| compound | symmetry | system | theory | result |
|---|---|---|---|---|
| TiTc2Al | Fm-3m | - | DFT-r2SCAN | ρ<sub>calc</sub> 7.83 g/cc; E<sub>hull</sub> (compound itself excluded from the hull) 113 meV per atom; crystal binding energy relative to isolated atoms 5.61 eV/atom; density of states at the Fermi energy 1.19 per eV per atom |
| CsSc2ThTe2 | P4/mmm | - | DFT-r2SCAN | compression modulus 41 GPa |
| LaPtN | I4/mmm | - | r²SCAN+rVV10 | ΔH<sub>f</sub> -1.17 eV/atom |
| barium digermanate (BaGe<sub>2</sub>O<sub>5</sub>) | Cmce | - | DFT-HSE06 | calculated minimum direct band gap 3.91 eV |
| alpha-NbPt<sub>3</sub> | - | - | DFT-r2SCAN | ρ<sub>calc</sub> 18.00 g/cc; E<sub>hull</sub> (compound itself excluded from the hull) -77 meV per atom; crystal binding energy relative to isolated atoms 6.59 eV/atom; density of states at the Fermi energy 0.56 per eV per atom |
| MgCoSnO<sub>4</sub> | Imma | - | DFT-r2SCAN | compression modulus 156 GPa |
| Mn2NbGa | Cmcm | (221) surface | DFT-r2SCAN | vacuum work function 4.30 eV |
| ZnCoS<sub>2</sub> | I-42d | - | DFT-HSE06 | calculated minimum direct band gap 3.34 eV |
| AgMg<sub>2</sub>GaS<sub>4</sub> | I-42m | (112) surface | DFT-r2SCAN | surface energy γ 0.75 J m⁻² |
| GaB<sub>2</sub>N<sub>3</sub> | Cmc2<sub>1</sub> | - | a calculation of effective masses (r²SCAN on HSE06's structure, without spin-orbit coupling) | energy separation between the highest and second-highest valence bands at the VBM k-point 0.01 eV |
| N<sub>2</sub>H<sub>8</sub>ThW<sub>6</sub>S<sub>20</sub>Br<sub>8</sub>Cl<sub>6</sub> | P-1 | - | HSE06+D3 | calculated VBM–CBM gap 3.04 eV |
| Zr<sub>15</sub>WO<sub>9</sub>N<sub>16</sub> | R3 | - | DFT-r2SCAN | compression modulus 199 GPa |